First-principles data

Within r2SCAN+rVV10, the ligand transfer F* + SiCl(CH3)3 → Cl* + SiF(CH3)3, which hands Cl to a top Ga atom (originally bonded to 3 F and 2 O) on fluorinated β-Ga2O3(010), with 11.6 F per nm² (1.37 nm² cell) (remark: the surface is metastable, as it has a lower form) is found to have a Cl-Ga separation at the saddle point (bond formed in the reaction) of 2.21 Å, a Si-F separation at the saddle point (bond formed in the reaction) of 2.03 Å, a Si-Cl separation at the saddle point (bond broken in the reaction) of 2.64 Å, a F-Ga separation at the saddle point (bond broken in the reaction) of 3.09 Å and a lower bound on the magnitude of the transition-state imaginary frequency of 126 cm-1.